Simulation summary

compound & system & method & remark & result \\
\hline
clean Ge(100)-p(2×2) with buckled dimers & surface Ge atom (bonded to 3 Ge, and to Pt of the adsorbate; 0.2 Å below the adsorbate-free surface's top heavy atom; one of 2 alike) beside intact adsorbed Pt(MeCp)Me3, adsorbed at a surface density of 0.78 × 10¹⁴ per cm² & PBEsol ΔSCF on r2SCAN+rVV10 geometries & its lab check passed, but had no case like this; partly dissociated, with a bond stretched by over 18%; a 3p hole stands in for the 3d one; at best metastable, as a reacted form is lower & Ge 3d5/2 BE (vs. E_vac of the adsorbate-free surface, one-point calibration to experiment) 33.31 eV; germanium 3d5/2 core-electron binding energy shift (ΔCEBE) from the same level in the substrate -0.51 eV \\
bare Si0.5Ge0.5(100), with buckled dimers (p(2×2)) & surface Ge atom (bonded to 2 Si and Ge, and to C of the adsorbate; 0.5 Å below the adsorbate-free surface's top heavy atom) beside intact adsorbed hexafluorobutadiene, coverage 0.82 per nm² & r2SCAN ΔSCF on r2SCAN+rVV10 geometries & its lab check passed, but had no case like this; one random arrangement of the alloy; a 3p hole stands in for the 3d one & Ge 3d5/2 BE (vs. E_vac of the adsorbate-free surface, one-point calibration to experiment) 34.25 eV; germanium 3d5/2 core-electron binding energy shift (ΔCEBE) from the same level in the substrate 0.33 eV; Ge 3d5/2 core-level shift excluding final-state screening, relative to the same line of the substrate 0.18 eV; final-state (screening) contribution to the Ge 3d5/2 binding energy shift from the substrate line 0.15 eV \\
bare C54-TiSi2(001) & Ge atom (bonded to 2 Si of the surface) of reacted GeCl4 (split into Ge (on Si) and 4 × Cl (on Ti)), coverage 0.64 per nm² & PBEsol ΔSCF on r2SCAN+rVV10 geometries & its lab check passed, but had no case like this; the thin slab distorts; the surface is metastable, as it has a lower form; a 3p hole stands in for the 3d one; other products may be lower & binding energy of the Ge 3d5/2 photoemission line (zero at the Fermi level, calibrated using one measured line) 29.12 eV \\